{"compound": "alpha-cristobalite SiO2 (101) surface, single silanol coverage 4.9 /nm²", "system": "reaction O-H* + SiMe3(NC4H8) → O-SiMe3* + pyrrolidine (first ligand exchange), 1.63 nm² simulation cell", "method": "ωB97M-V//r²SCAN+rVV10 with a CCSD(T) cluster correction", "remark": "not checked against measurements; includes a rearrangement after desorption; the by-product is still bonded", "energy required to desorb the gaseous product [eV]": -0.24}
{"compound": "Si(100)-(2×1), with one Cl on each dimer atom", "system": "etch step (*Si)SiCl3 + Cl(g) → *Si• + SiCl4(g) (Cl• breaking the last Si-Si back bond; once the site has reacted with 2 Cl2; Ge in place of one of the site's Si neighbours), 1.18 nm² cell", "method": "r²SCAN+rVV10", "remark": "not checked against measurements; includes the strain of a crowded layer", "E_des(product) [eV]": 0.32}
{"compound": "beta-Si3N4 (0001) surface bearing 6.0 OH and 6.0 NH per nm²", "system": "etch step (*N)2(*NH)SiF + HF(g) + H2O(g) → (*N)(*NH)SiF2 + *NH + H2O(g) (HF breaking the Si-N back bond (to *N), with H2O as the proton's relay), in-plane supercell area: 1.50 nm2", "method": "r²SCAN+rVV10", "remark": "not checked against measurements; a better way to the gas may need less; the surface is metastable, as it has a lower form", "E_des(product) [eV]": 0.54}
{"compound": "Ru(0001) bearing 1.0 terrace O per nm²", "system": "etch step *RuO2 + *O → RuO3(g) (the Ru is an adatom, and takes O from the terrace), in-plane supercell area: 1.01 nm2", "method": "RPBE//r²SCAN+rVV10", "remark": "not checked against measurements", "E_des(product) [eV]": 2.72, "energy cost of releasing the gaseous product from its lowest adsorbed form found [eV]": 3.46}
{"compound": "Mo(110) with 3.6 Cl per nm² on its terrace", "system": "etch step *MoOCl3 + *Cl → MoOCl4(g) (the Mo is an adatom, and takes Cl from the terrace), 1.12 nm² cell", "method": "rev-vdW-DF2//r²SCAN+rVV10", "remark": "not checked against measurements", "energy cost of releasing the gaseous product from its lowest adsorbed form found [eV]": 6.03}
{"compound": "hydroxyl-terminated α-Al2O3(0001), 15.3 bridging OH per nm²", "system": "reaction O-H* + RuCp2 → O-Ru(C5H5)* + CpH (first ligand exchange), 1.37 nm² simulation cell", "method": "RPBE//r²SCAN+rVV10", "remark": "not checked against measurements; includes a rearrangement after desorption", "energy required to desorb the gaseous product [eV]": -1.79}
{"compound": "Ti(0001) bearing 7.6 terrace F per nm²", "system": "etch step *TiF + *F → TiF2(g) (the Ti is an adatom, and takes F from the terrace), in-plane supercell area: 1.19 nm2", "method": "rev-vdW-DF2//r²SCAN+rVV10", "remark": "not checked against measurements; its electronic state is in doubt; r2SCAN+rVV10's magnetism here may be an artefact; the open-shell product is less sure", "E_des(product) [eV]": 4.07, "energy cost of releasing the gaseous product from its lowest adsorbed form found [eV]": 4.26}
{"compound": "otherwise clean Si(001)-2×1, with one Ge atom just under the site", "system": "reaction H* + H* → H2(g) (recombinative desorption) at neighbouring atoms of two dimers in one row (Si-H and Si-H), 2.36 nm² cell", "method": "RPBE//r²SCAN+rVV10", "remark": "not checked against measurements; a bare dimer is flat rather than buckled in some state; includes a rearrangement after desorption", "energy required to desorb the gaseous product [eV]": -0.56}
{"compound": "H-covered GaN(000-1) surface", "system": "reaction Mg(C5H5)2(g) + H* → MgC5H5* + C5H6(g) (exchange with a surface group; the molecule's C atom bonds to the surface group's H atom, and the rest of the molecule stays on the surface) at a surface N atom, θ(H) = 3/4, in-plane cell area 1.05 nm²", "method": "ωB97M-V//r²SCAN+rVV10", "remark": "not checked against measurements; includes a rearrangement after desorption", "energy required to desorb the gaseous product [eV]": -0.23}
{"compound": "hydroxylated monoclinic HfO2(-111) with 2.3 terminal and 2.3 bridging OH/nm²", "system": "reaction O-H* + HfCp(NMe2)3 → O-Hf(C5H5)(NMe2)2* + HNMe2 (first ligand exchange), 1.31 nm² simulation cell", "method": "rev-vdW-DF2//r²SCAN+rVV10", "remark": "not checked against measurements; includes a rearrangement after desorption; other bonds change too", "energy required to desorb the gaseous product [eV]": -0.32}
{"compound": "Co(0001) bearing 4.8 terrace Br per nm²", "system": "etch step *CoBr + *Br → CoBr2(g) (the Co is an adatom, and takes Br from the terrace), in-plane supercell area: 0.84 nm2", "method": "RPBE//r²SCAN+rVV10", "remark": "not checked against measurements; the open-shell product is less sure; the product is barely a minimum", "E_des(product) [eV]": 1.59}
{"compound": "hydroxylated MgO(111) with 13.1 μ-OH per nm²", "system": "reaction OH* + aniline → NHPh* + H2O (surface group's replacement), 0.91 nm² simulation cell", "method": "r²SCAN+rVV10", "remark": "not checked against measurements; includes a rearrangement after desorption; the product isn't quite the equation's", "energy required to desorb the gaseous product [eV]": -0.90}
{"compound": "bare rutile TiO2(110)", "system": "etch step *Ti + *OH + HBr(g) → *Ti-Br + H2O(g) (HBr turning OH into H2O; once the site has reacted with 1 HBr), 1.15 nm² cell", "method": "r²SCAN+rVV10", "remark": "not checked against measurements; a better way to the gas may need less; sensitive to the slab's thickness", "E_des(product) [eV]": 1.97}
{"compound": "Rh(111) bearing 1.0 terrace Br per nm²", "system": "etch step *RhBr2 + *Br → RhBr3(g) (the Rh is an adatom, and takes Br from the terrace), in-plane supercell area: 0.99 nm2", "method": "RPBE//r²SCAN+rVV10", "remark": "not checked against measurements; its electronic state is in doubt; r2SCAN+rVV10's magnetism here may be an artefact; the open-shell product is less sure; the product is barely a minimum", "E_des(product) [eV]": 3.33}
{"compound": "GaAs(110), with one OH on each top Ga and one H on each top As", "system": "etch step *Ga + *AsH2 + HF(g) → *Ga-F + AsH3(g) (HF turning AsH2 into AsH3; once the site has reacted with 1 HF), in-plane supercell area: 1.35 nm2", "method": "ωB97M-V//r²SCAN+rVV10", "remark": "not checked against measurements; a surface atom is also pulled from its site; includes a rearrangement after desorption; the surface is metastable, as it has a lower form", "E_des(product) [eV]": -0.38}
{"compound": "F-terminated bixbyite In2O3(111) (3.4 F nm⁻²)", "system": "ligand transfer F* + Si(CH3)3(NMe2) → NMe2* + SiF(CH3)3, which hands NMe2 to a top In atom (originally bonded to 3 O and 3 F), in-plane supercell area: 1.78 nm2", "method": "rev-vdW-DF2//r²SCAN+rVV10", "remark": "not checked against measurements; includes a rearrangement after desorption; the product has a lower form", "E_des(product) [eV]": -0.25}